Calculated properties

- niobium diarsenide (C2/m), Cr atom occupying a Nb lattice site (Cr(Nb)), 6.25% Cr substitution: AM05 (remark: doubtful: the moment doesn't fit the electron count, so bands are partly filled on this k-mesh) calculated gap between the highest occupied and lowest unoccupied levels 0.000 eV
- YTaN2O (Pmc2_1): DFT-PBEsol lowest zone-centre optic mode frequency (negative when imaginary) 80.61 cm^-1
- Cu8Al3 (C2/m): DFT (LDA) N(E) within ~0.4 eV of EF 0.269 states/eV per atom
- Nb2VPt (P4_2/mmc), Hf atom occupying a vanadium lattice site (Hf(V)), on 1 of 8 sublattice sites: DFT-PBEsol (remark: doubtful) N(E) within ~0.4 eV of EF 1.080 states/eV per atom, spin polarization near the Fermi level 0.10 %, maximum atom-resolved spin moment 0.698 Bohr magnetons
- TaRu6Ga5(010) surface (Cmmm), 6.4 Å thick film: DFT-r2SCAN calculated electronic band gap 0.0 eV
- Ni3Sn-type Ni3In: WC N(E) within ~0.4 eV of EF 1.146 states/eV per atom, spin polarization near the Fermi level -20.18 %, maximum atom-resolved spin moment 0.190 Bohr magnetons
- MgLa3Bi5 (P6_3/mcm), Cd atom occupying a Mg lattice site (Cd(Mg)), on 1 of 4 sublattice sites: DFT-HSE06 N(E) within ~0.4 eV of EF 0.506 states/eV per atom
- Ti12Cu3Ni (I4/mmm): DFT-PBEsol N(E) within ~0.4 eV of EF 1.038 states/eV per atom, isotropic shear modulus μ (Hill approximation) 54.18 GPa, polycrystalline Young's modulus (Hill) 143.1 GPa, highest phonon frequency at q = 0 for the cell used in the calculation 293.4 cm^-1, mixing enthalpy with respect to P4/mmm Ti3Cu and P4/mmm Ti3Ni 5.708 meV atom⁻¹, Poisson's ratio (Voigt–Reuss–Hill average) 0.320
- LiSrAs(010) surface (Pnma), 4.5 Å thick film: GW (G0W0 from r2SCAN) calculated lowest direct bandgap 1.634 eV
- MgZnO2 (P6_3mc), neutral O vacancy defect (v(O)) (next to 3 Mg and 1 Zn), supercell of 32 atoms: SCAN calculated largest energy gap near the Fermi level 1.640 eV, calculated gap between the highest occupied and lowest unoccupied levels 1.640 eV [observed: Mg0.5Zn0.5O (alloy): band gap 4.5 eV (film, metastable solid solution)]
- Hf2Ta2C3 (R3m), neutral Ta vacancy defect (v(Ta)) (3-fold site), supercell of 28 atoms: DFT-HSE06 (remark: doubtful: the average over energy may be far from the value at the Fermi level itself, and can even change the other way) N(E) within ~0.4 eV of EF 0.300 states/eV per atom
- Li2FeBr4 (Cmmm): HISS calculated largest energy gap near the Fermi level 4.775 eV, calculated gap between the highest occupied and lowest unoccupied levels 4.775 eV, maximum atom-resolved spin moment 3.733 Bohr magnetons
- MgZn3Sn2O8 (C2/m), N atom occupying an O lattice site (N(O)) (next to 1 Mg, 2 Sn and 1 Zn), on 1 of 16 sublattice sites: r2SCAN+D3(BJ) (remark: doubtful: it includes the strain energy of another functional's geometry) energy of substitution 5.0 eV
- Nb7C3N4 (P-6m2), B atom occupying a C lattice site (B(C)) (site 2 of 2), 16.7% B substitution: DFT-r2SCAN N(E) within ~0.4 eV of EF 0.450 states/eV per atom
- Sr3PtIn3Sn2 (P31m), neutral Sn vacancy defect (v(Sn)), supercell of 27 atoms: WC N(E) within ~0.4 eV of EF 0.442 states/eV per atom
- LiScI4 (C2/m): r2SCAN+D3(BJ) heat of formation -1.7 eV atom⁻¹
- YTi2Co2 (I4/mmm), (100) surface, 8.2 Å film: DFT (LDA) (remark: doubtful: it includes the strain energy of another functional's geometry) surface energy σ 2.2 J/m²
- Mo2Ru3Ni (P-6m2): DFT (LDA) net magnetization 0.0 μB per atom
- CaPdIn2(001) surface (Cmcm), 3.9 Å thick film: vdW-DF3-opt1 N(E) within ~0.2 eV of EF 1.203 states/eV per atom
- MgCu2GeO4 (I-4): rSCAN (remark: doubtful: it includes the strain energy of another functional's geometry) heat of formation -1.5 eV atom⁻¹
- RbCu2I3(001) surface (Pnma), 16.6 Å thick film: DFT-HSE06 calculated electronic band gap 3.6 eV
- TiTaMo4 (Cmmm), (010) surface, 9.5 Å film: r2SCAN+SOC work function φ 3.9 eV
- TlHfS2Cl(001) surface (P2_1/m), 8.4 Å thick film: DFT-HSE06 CBM depth below vacuum 4.2 eV
- Pd8Si2S (C2/m), (110) surface, 3.8 Å film: TM (remark: doubtful: it includes the strain energy of another functional's geometry) surface energy σ 1.8 J/m²
- Pt9ZnSn2 (P4/mmm), neutral Pt vacancy defect (v(Pt)) (site 3 of 4), supercell of 24 atoms: SCAN+rVV10 (remark: doubtful: the average over energy may be far from the value at the Fermi level itself, and can even change the other way) N(E) within ~0.4 eV of EF 0.505 states/eV per atom
- Sc3Se2S (Immm): WC N(E) within ~0.2 eV of EF 0.544 states/eV per atom
- WAs2 (C2/m), (010) surface, 9.9 Å film: DFT-PBEsol N(E) within ~0.2 eV of EF 0.451 states/eV per atom
- AgCu3Al2 (P3m1), neutral Ag vacancy, 54-atom cell, from the pure elements: GAM (remark: doubtful: it includes the strain energy of another functional's geometry) defect formation enthalpy ΔHf 0.6 eV
- MgGeN2 (I-42d), (110) surface, 5.0 Å film: DFT-PBEsol surface energy σ 1.9 J/m²
- Co2PtAl3(101) surface (P4/mmm), 10.7 Å thick film: mBEEF work function φ 4.0 eV
- CoPt2 (I4/mmm): DFT-PBEsol atomic volume 14 A^3/atom
- SrInN, (100)-oriented film, ≈10-Å-thick layer with the outermost In substituted by Tl, indices in the ordered crystal's lattice basis: DFT-r2SCAN N(E) within ~0.2 eV of EF 0.282 states/eV per atom